First-principles data

Formula & Symmetry & System & measured & Functional & Remark & Result \\
\hline
rhombohedral TlMg8Sc15O32 & R-3m & nonmagnetic calculation & - & r2SCAN0 & - & enthalpy of formation -3.48 eV atom⁻¹ \\
rhombohedral YAg3Te3 & R-3 & - & - & r²SCAN & - & enthalpy of formation -0.67 eV atom⁻¹ \\
PrRhO3 & Pnma & - & - & r²SCAN & 4f moments left out & net magnetization 0.00 Bohr magnetons per atom \\
rhombohedral Sc3IrO6 & R-3 & - & - & r2SCAN, at 300 K & - & conduction-band density of states effective mass 8.62 mₑ; DOS effective mass md* for holes 8.16 mₑ \\
rhombohedral BiAlO3 & R3c & - & - & HSE06 & - & minimum vertical separation between the two lowest conduction bands near the CBM (HSE06, up to 5 eV) 1.07 eV \\
triclinic Fe8TaO4(PO4)7 & P1 & - & - & r2SCAN+U & - & G-modulus 11 GPa; Young's modulus E 20 GPa \\
zircon (ZrSiO4) & - & - & - & r²SCAN & - & self-trapped hole level depth 1.27 eV; hole self-trapping energy 0.325 eV \\
orthorhombic CaAu3Sn2(210) surface & Pnma & - & - & r²SCAN & - & E_surf 0.63 J/m^2 \\
monoclinic BaSnO2 & C2/c & - & - & r²SCAN & - & enthalpy of formation -2.14 eV atom⁻¹ \\
B20 FeSi & - & - & FeSi (phase not stated): saturation moment per atom = 0.1 μB (5 K, disordered alloy, per Fe atom, magnetisation measurements) & r2SCAN+rVV10 & the magnetic order is undecided & net magnetization 0.00 Bohr magnetons per atom \\
tetragonal ZrNbN & P4/nmm & - & - & GGA-PBEsol & - & bulk modulus B 215 GPa \\
monoclinic Sc3Te2Se & C2/m & - & - & r²SCAN & - & cell volume per atom 23.8 Å^3/atom \\
monoclinic Hf2Ni7(20-1) surface & C2/m & nonmagnetic calculation & - & r²SCAN & - & work function Φ 4.32 eV \\
tetragonal KPN2(101) surface & I-42d & - & - & r2SCAN+rVV10 & - & E_surf 1.53 J/m^2 \\
monoclinic AgCrP2S6 & C2/c & - & - & r2SCAN+rVV10 & - & net magnetization 0.00 Bohr magnetons per atom \\
Li2CdSnS4 & Pmn21 & - & - & the study of doping limits (r2SCAN+rVV10, against HSE06's band edges) & - & EC − EF at the n-type doping limit 0.64 eV; p-type doping limit relative to the valence band maximum 1.07 eV; larger of the n-type and p-type doping limits 1.07 eV \\